HISS predicts that a (100)-oriented surface of Sn4PSe3 (I4/mmm, #139) (11.6 Å thick) has a calculated E_gap of 0.00 eV.